Simulation summary

At the r2SCAN meta-GGA level, Zr substituting for Nb in sulvanite Cu3NbTe4 (P-43m) (1 in 4) shows a unit cell dimension a of 5.973 Å, a doped-site bond distance d_avg, averaged over the 10 nearest neighbours of 2.891 Å and a volumetric strain based on volume per atom of 0.558 %.

According to HSE06 hybrid DFT, scandium-site niobium (Nb_Sc) in scheelite scandium vanadate (substitution level 1/8) has a unit cell dimension a of 4.833 Å, a cell length c of 10.62 Å, a doped-site bond distance d_avg, averaged over the 8 nearest neighbours of 2.118 Å and a volumetric strain based on volume per atom of -0.430 %.

At the r2SCAN meta-GGA level, TaSrNO2 (Ima2) shows a unit cell dimension a of 5.723 Å, a lattice parameter b of 5.753 Å, a cell length c of 7.990 Å, a crystallographic density Dx of 7.942 g/cc, a mean nearest-neighbour distance of 2.126 Å and an average distance from Sr to its 12 nearest neighbors of 2.861 Å.

According to r2SCAN meta-GGA, Sc5YP6 (C2/m) has a unit cell dimension a of 6.598 Å, a lattice parameter b of 11.43 Å, a cell length c of 6.601 Å, a crystallographic density Dx of 3.535 g/cc, a mean nearest-neighbour distance of 2.657 Å and a β (conventional cell) of 109.5 deg.

At the r2SCAN meta-GGA level, scandium-site tin (SnSc) (4-fold site) in ordered Sc1.5Al1.5NO3 (C2/m) (substitution level 1/6) shows a unit cell dimension a of 10.22 Å, a lattice parameter b of 5.942 Å, a cell length c of 6.012 Å, a doped-site bond distance d_avg, averaged over the 4 nearest neighbours of 2.091 Å and a volumetric strain based on volume per atom of 1.171 %.

At the DFT (PBEsol) level, Au substituting for Cu in UCu2As2 (P-3m1) (1 in 12) shows a unit cell dimension a of 4.022 Å, a cell length c of 6.486 Å, a doped-site bond distance d_avg, averaged over the 4 nearest neighbours of 2.553 Å and a volumetric strain based on volume per atom of 1.248 %.

At the r2SCAN meta-GGA level, Ru5WSc4 (P4/mmm) shows a unit cell dimension a of 3.156 Å, a cell length c of 16.05 Å, a crystallographic density Dx of 9.026 g/cc, a mean nearest-neighbour distance of 2.700 Å and a minimum interatomic distance of 2.670 Å.

According to r2SCAN meta-GGA, HgPtCs2Br6 (I4/mmm) has a unit cell dimension a of 7.944 Å, a cell length c of 11.18 Å, a crystallographic density Dx of 5.373 g/cc, a mean nearest-neighbour distance of 2.775 Å and a minimum interatomic distance of 2.460 Å.

According to r2SCAN+D3(BJ), sulfur-site chlorine (ClS) (site 2 of 2) in Sn4TiS2Se8 (P3m1) (substitution level 1/6) has a unit cell dimension a of 3.754 Å, a cell length c of 30.65 Å, a doped-site bond distance d_avg, averaged over the 3 nearest neighbours of 2.777 Å and a volumetric strain based on volume per atom of 0.522 %.

According to r2SCAN meta-GGA, aluminum-site lead (PbAl) (3-fold site) in SnAl5Sr5 (P-6m2) (substitution level 1/20) has a unit cell dimension a of 5.833 Å, a cell length c of 10.85 Å, a doped-site bond distance d_avg, averaged over the 3 nearest neighbours of 2.906 Å and a volumetric strain based on volume per atom of 0.584 %.

At the r2SCAN meta-GGA level, germanium-site gallium (GaGe) in ZrLaGe (I4/mmm) (substitution level 1/10) shows a unit cell dimension a of 4.292 Å, a cell length c of 16.63 Å, a doped-site bond distance d_avg, averaged over the 9 nearest neighbours of 3.098 Å and a volumetric strain based on volume per atom of 0.194 %.

At the DFT (PBEsol) level, manganese-site cobalt (CoMn) (next to 4 Mn and 4 Si) in D03 trimanganese silicide (substitution level 1/24) (remark: doubtful) shows a unit cell dimension a of 5.561 Å, a doped-site bond distance d_avg, averaged over the 8 nearest neighbours of 2.410 Å and a volumetric strain based on volume per atom of -0.194 %.

At the r2SCAN meta-GGA level, vanadium-site cobalt (Co_V) (next to 6 N) in V2Zr4C3N3 (P3m1) (substitution level 1/6) shows a unit cell dimension a of 3.218 Å, a cell length c of 15.31 Å, a doped-site bond distance d_avg, averaged over the 6 nearest neighbours of 2.223 Å and a volumetric strain based on volume per atom of -0.173 %.

According to r2SCAN meta-GGA, molybdenum-site magnesium (MgMo) in beta-Mn-type Al2Mo3C (substitution level 1/12) has a unit cell dimension a of 6.869 Å, a doped-site bond distance d_avg, averaged over the 2 nearest neighbours of 2.197 Å and a volumetric strain based on volume per atom of 0.695 %.

According to r2SCAN meta-GGA, nitrogen-site oxygen (ON) in ordered YSc0.5Al0.5N2 (I-4) (6.25% O-doped) has a unit cell dimension a of 4.980 Å, a cell length c of 9.688 Å, a doped-site bond distance d_avg, averaged over the 4 nearest neighbours of 2.173 Å and a volumetric strain based on volume per atom of -0.038 %.

At the r2SCAN meta-GGA level, platinum-site aluminum (AlPt) in Ni2PtMo (Pnma) (substitution level 1/8) shows a unit cell dimension a of 9.247 Å, a lattice parameter b of 4.306 Å, a cell length c of 5.143 Å, a doped-site bond distance d_avg, averaged over the 12 nearest neighbours of 2.613 Å and a volumetric strain based on volume per atom of -0.204 %.

According to r2SCAN+D3(BJ), In7GaTe3Se5 (P3m1) has a unit cell dimension a of 4.102 Å and a cell length c of 34.39 Å.

At the r2SCAN meta-GGA level, PdV5 (C2/m) shows a unit cell dimension a of 9.424 Å, a lattice parameter b of 3.042 Å, a cell length c of 5.936 Å, a crystallographic density Dx of 7.437 g/cc, a mean nearest-neighbour distance of 2.555 Å and a β (conventional cell) of 108.7 deg.

According to r2SCAN meta-GGA, Cu9Ni3Pt4 (Amm2) has a unit cell dimension a of 3.673 Å, a lattice parameter b of 7.358 Å and a cell length c of 14.65 Å.

At the DFT (PBEsol) level, P substituting for Se in a sheet of TeSe2 (1 in 24) shows a unit cell dimension a of 3.869 Å, a lattice parameter b of 5.144 Å, a geometric thickness (center to center of the outermost atoms) of 2.110 Å, a doped-site bond distance d_avg, averaged over the 2 nearest neighbours of 2.432 Å and an areal strain based on area per atom of -0.574 %.

According to r2SCAN meta-GGA, SnHgCuAgS4 (I-4) has a unit cell dimension a of 5.736 Å and a cell length c of 11.15 Å.

According to r2SCAN meta-GGA, iron-site cobalt (CoFe) (next to 8 Fe) in Fe6Si (R-3m) (substitution level 1/24) has a unit cell dimension a of 4.020 Å, a cell length c of 17.17 Å, a doped-site bond distance d_avg, averaged over the 8 nearest neighbours of 2.446 Å and a volumetric strain based on volume per atom of -0.216 %.

According to r2SCAN meta-GGA, gallium-site cadmium (CdGa) (4-fold site) in ordered Mg0.5Zn0.5Ga2O4 (R3m) (substitution level 1/16) has a unit cell dimension a of 5.904 Å, a cell length c of 14.47 Å, a doped-site bond distance d_avg, averaged over the 4 nearest neighbours of 2.145 Å and a volumetric strain based on volume per atom of 1.808 %.

At the r2SCAN meta-GGA level, In4PAsSb2 (P3m1) shows a unit cell dimension a of 4.431 Å, a cell length c of 14.61 Å, a crystallographic density Dx of 5.404 g/cc, a mean nearest-neighbour distance of 2.684 Å and a minimum interatomic distance of 2.568 Å.